DFT results

non-crystalline Si<sub>3</sub>N<sub>4</sub> functionalized with NH<sub>2</sub> at 4.3 groups/nm² and NH at 4.3 groups/nm², C atom (bonded to 3 H and O; one of 4 alike) of intact adsorbed Hf(OMe)4, coverage 0.86 per nm² | r2SCAN ΔSCF on r2SCAN+rVV10 geometries (remark: its lab check passed, but had no case like this; one small patch, and a learned potential made the glass; the surface is metastable, as it has a lower form) | core-level C 1s binding energy (from the vacuum level of the adsorbate-free surface, calibrated to one measured line): 290.55 eV
dissociation of [Ce(C<sub>3</sub>H<sub>2</sub>O<sub>4</sub>)(H<sub>2</sub>O)<sub>8</sub>]⁺ into [Ce(C<sub>3</sub>H<sub>2</sub>O<sub>4</sub>)(OH)(H<sub>2</sub>O)<sub>6</sub>], H<sub>2</sub>O and H⁺ in water, ligand, in any protonation state: malonate | ωB97M-V/C-PCM//B3LYP-D4 with no outer waters and a literature proton hydration energy (remark: the same calculation in ωB97M-V/SMD missed its lab check) | pKa at 25 °C: 8.8
electron-impact fragmentation of GeCl<sub>2</sub> gas into the cation GeCl⁺ and the atomic anion Cl⁻ | B2GP-PLYP-D3(BJ)//ωB97X-D3(BJ) (remark: not checked against measurements) | thermochemical threshold energy at 0 K: 7.87 eV
tantalum carbide (Fm-3m, cubic), interstitial B (B<sub>i</sub>) diffusion | PBEsol + harmonic transition-state theory on rescaled r2SCAN geometries and vibrations (remark: not checked against measurements; most of the impurity would be trapped at vacancies, so a measured diffusivity would be lower) | log10 of the diffusivity in m²/s (100 °C): -27.7 | log10 of the diffusivity in m²/s (400 °C): -18.4 | log10 of the diffusivity in m²/s (800 °C): -14.1 | activation energy of diffusion (Arrhenius slope at 400 °C): 1.54 eV | log10 of the diffusion prefactor D0 in m²/s (400 °C): -6.9
amorphous In-Ga-O with In:Ga = 3:1, O atom (bonded to 3 In and 1 Ga; 3.76 Å from the defect) at an O vacancy (charge 0; the missing O was bonded to 4 In; nearest metals In at 1.9 Å, In at 2.1 Å, In at 2.3 Å, In at 3.0 Å and Ga at 3.2 Å) | r2SCAN meta-GGA (remark: such values missed their lab check; a learned potential made the glass; it may ionize in a larger cell) | quadrupole coupling C_Q of ¹⁷O: 2.25 MHz | field-gradient asymmetry η: 0.66
aqueous reaction HfF<sub>3</sub>-OSi(OH)<sub>3</sub> + F⁻ (Hf–O cleavage, Hf silicate cluster model), 3 further explicit waters, etchant at 1 mol/L, a path on which the metal first binds the new group | PBE0-D3(BJ)/SMD//B3LYP-D4 (remark: this method missed its lab check; the change with temperature is unreliable; rough, as its top isn't a saddle; the metal has fewer neighbors than in many solids, so may react far more easily than its film; the metal may hold too few waters; ωB97M-V's barriers on metals are below measured ones; forms with a further bridge, which can be much lower, were left out) | log10 of the Eyring rate per bond in s⁻¹ (80 °C, 1 mol/L of etchant): 5.5
aqueous conversion of [CdF2(OH)(H2O)]⁻ (distorted tetrahedral, singlet) to [CdF2(OH)]⁻ (trigonal planar, singlet), balanced by liquid water | ωB97M-V/SMD//B3LYP-D4 with no outer waters (remark: not checked against measurements) | standard Gibbs energy change at 25 °C: 10.1 kJ/mol
Al(CH<sub>2</sub>CHCH<sub>2</sub>)(C<sub>2</sub>H<sub>5</sub>)<sub>2</sub>* fragmentation step giving Al(CH<sub>2</sub>CHCH<sub>2</sub>)(C<sub>2</sub>H<sub>5</sub>)* + C<sub>2</sub>H<sub>5</sub>* on a RhAl(110) slab with an Al/Rh mixed termination | RPBE//rev-vdW-DF2 (remark: this method puts whole depositions too far uphill; a bond is so stretched that an adsorbate may be little more than its pieces) | reaction energy (each species adsorbed separately): -0.41 eV
Sr<sub>5</sub>Ti<sub>4</sub>O<sub>13</sub> in the Ruddlesden-Popper structure, (001) film at +3% biaxial strain, space group Cmc21, the ideal Ruddlesden-Popper cell's axes a ≤ b | PBEsol on r2SCAN+rVV10 geometries (remark: not checked against measurements) | mean Born effective charge of O along a: -2.79 e | mean Born effective charge of O along b: -2.79 e | mean Born effective charge of O along c: -2.94 e
IGZO (P2/m, monoclinic), Si substituting for Ga paired with a Zn-on-Ga antisite defect, Ga and Zn ordered in rows, charge +1, spin 1/2, about C1 symmetry, nucleus: O with 2 Ga at 1.91 to 2.14 Å and 2 Zn at 1.98 to 2.01 Å, 2.64 Å from the atom with the most spin | PBEsol on HSE06 geometries | isotropic ¹⁷O hyperfine coupling a: -4.06 MHz | axial ¹⁷O hyperfine coupling b (A∥ = a + 2b): -9.84 MHz | quadrupole coupling eQVzz/h of ¹⁷O: -2.21 MHz | net spin on the atom (in its Voronoi cell): 0.059 electrons
ferroelectric Pca2_1 Hf<sub>0.5</sub>Zr<sub>0.5</sub>O<sub>2</sub>(111) film sandwiched between Ru(0001) electrodes under short-circuit conditions, 6 cation planes thick, ordered alloy, hcp Ru strained to fit the film, abrupt single-domain model, polarization counted from cubic fluorite, with 1/2 N added for each outermost cation at its top interface, polarized toward the top interface | r2SCAN+rVV10 (remark: not checked against measurements) | out-of-plane electric field in the film (negative if it opposes the polarization): 2.0 MV/cm
two-atom system of uncharged F and Re in free space, lowest electronic state found, head-on collision, by centre-of-mass energy | scalar-relativistic LDA (remark: not checked against measurements; lacks spin-orbit coupling, which matters here) | distance of closest approach (at 1 eV): 1.394 Å | distance of closest approach (at 3 eV): 1.348 Å | distance of closest approach (at 10 eV): 1.242 Å | distance of closest approach (at 30 eV): 1.093 Å | distance of closest approach (at 100 eV): 0.886 Å
an O vacancy with added 2 H near the interface of HfO2 on Si(001), 0.3 Å into the amorphous HfO2 from interface 1, the upper (001) face of Si against HfO2 | HISS (remark: one site in one model; the defect moves or rebonds away from this site; a nearby site is lower; not checked against measurements) | binding energy (positive if bound) relative to 2 free H atoms (charge 0 before and after): 4.86 eV | binding energy (positive if bound) relative to 2 free H atoms (Fermi level at the CBM of Si): 4.86 eV
a free-standing (001) film of 5 cation layers cut from antipolar orthorhombic (Pbca) Hf0.5Zr0.5O2, indexed on a 10.0 × 5.2 × 5.1 Å cell, Hf and Zr in alternate planes, bare | r2SCAN+rVV10 (remark: not checked against measurements) | surface stress along the cell's 5.24 Å edge (positive if tensile): 0.83 N/m | surface stress perpendicular to the cell's 5.24 Å edge (positive if tensile): 1.15 N/m | magnitude of the shear surface stress along the cell's 5.24 Å edge: 0.10 N/m
orthorhombic copper germanide, (111) top surface, current along [10-1], single crystal with fully diffuse surfaces, with the a axis shorter than b | r2SCAN + a Boltzmann size-effect model (remark: not checked against measurements; its bulk resistivity comes from a calculation that missed its lab check) | thin-film resistivity at 295 K (5 nm thick): 17.4 μΩ cm | thin-film resistivity at 295 K (10 nm thick): 12.8 μΩ cm | thin-film resistivity at 295 K (20 nm thick): 10.3 μΩ cm
reaction 2 [Al(N(CH3)2)3]2(g) + TiI4(g) → TiAl2(s) + 2 Al(N(CH3)2)I2(g) + 10 CH3NCH2(g) + 5 H2(g) | optB88-vdW//rev-vdW-DF2 (remark: this method missed its lab check, putting depositions too far uphill) | electronic reaction energy: 18.27 eV | reaction free energy with each gas at 1 bar (200 °C): 5.75 eV | reaction free energy with each gas at 1 bar (300 °C): 3.54 eV | reaction free energy with each gas at 1 bar (400 °C): 1.32 eV
two-atom system of uncharged Mg and Ag in free space, lowest electronic state found, relative to the separate atoms | scalar-relativistic ωB97M-V (remark: not checked against measurements) | interaction energy (0.5 Å apart): 1087.4 eV | interaction energy (0.6 Å apart): 618.6 eV | interaction energy (0.7 Å apart): 374.4 eV | interaction energy (0.8 Å apart): 237.4 eV | interaction energy (0.9 Å apart): 154.0 eV | interaction energy (1 Å apart): 99.24 eV
alpha-quartz silica, Mg substituting for Si paired with H in an interstitial position, net spin 1 μB at charge -2 and 0 μB at charge -3 | HISS (remark: one charge is never the lowest (negative U); the pair isn't bound at some charges; an unsure charge correction; one vibration describes it poorly; such values missed their lab check) | Huang Rhys factor (charge -2, from the geometry of charge -3): 95 | effective phonon energy (charge -2, along the -2/-3 configuration coordinate): 34 meV | Huang Rhys factor (charge -3, from the geometry of charge -2): 49 | effective phonon energy (charge -3, along the -2/-3 configuration coordinate): 65 meV | emission width at 0 K (hole capture at charge -3): 0.64 eV
adsorbate-free Ir (111) facet, surface Ir atom (bonded to 9 Ir, and to N of the adsorbate; 0.2 Å above the adsorbate-free surface's top heavy atom) beside intact adsorbed N2, coverage 0.98 per nm² | r2SCAN+rVV10 | shortest bond length Ir-Ir: 2.74 Å | longest bond length Ir-Ir: 2.79 Å | bond length Ir-N (to the adsorbate): 1.92 Å
cyclo-CH<sub>2</sub>CHCHCHCHCH_ads at the Ru(10-15) surface | RPBE//rev-vdW-DF2 (remark: the same calculation in rev-vdW-DF2 missed its lab check) | formation energy (against CH4(g) and H2(g)): 5.87 eV
Ru substitutional at the Pt site of freestanding single-layer 1T-PtS<sub>2</sub> | HSE06 hybrid DFT (remark: a hybrid suits the metal reservoir poorly; a lower bound, as the guest's own compounds aren't counted; not checked against measurements) | formation energy when neutral (Pt-rich, with Ru from hcp Ru): 0.94 eV | formation energy when neutral (S-rich, with Ru from hcp Ru): -0.50 eV
initially bare diamond(100), with symmetric dimers (2×1), after adsorbing 23.7 H per nm², removal of one surface atom as CH3(g), 1.01 nm² cell | HSE06//r2SCAN+rVV10 (remark: not checked against measurements; a rebuilt layer, which a real surface needn't reach; an upper bound; r2SCAN+rVV10's magnetism here may be an artefact) | removal energy (at the easiest site found, with any ligands taken from the surface): 3.84 eV
aqueous-phase Ge–F bond scission of [GeF<sub>4</sub>-F]⁻ by OH⁻, 3 further explicit waters, etchant at 1 mol/L, associative path | DLPNO-CCSD(T)/CBS//B3LYP-D4 plus ωB97M-V/SMD solvation (remark: this method missed its lab check; continuum solvation is poor at so high a charge) | Gibbs energy barrier at 25 °C (largest rise from the reactants or any minimum reached first): 55.4 kJ/mol | log10 of the Eyring rate per bond in s⁻¹ (25 °C, 1 mol/L of etchant): 3.1
anatase cell of 8 TiO<sub>2</sub> units with 4 Al and 4 Ta occupying Ti positions, lowest arrangement found, stress-free, space group P2/c, the ideal anatase cell's axes a ≤ b, single domain at 0 K and fixed strain | r2SCAN+rVV10 with PBEsol's Born charges and ε∞ (remark: this method missed its lab check) | permittivity between fields of ±1 MV/cm (along c): 14.5 | polarization induced by 1 MV/cm (along c): 1.20 μC/cm² | energy density stored at 1 MV/cm (along c): 0.60 J/cm³